Sn4CdSe5 (I4/m, no. 87), (110) surface, 13.2 Å thick / HISS / calculated bandgap: 1.06 eV
RhW (P4/mmm, no. 123), (110) surface, 11.6 Å thick / r2SCAN+rVV10 / calculated bandgap: 0.00 eV; vs observed: bulk RhW (phase not stated): band gap 0 eV (a metal, no gap)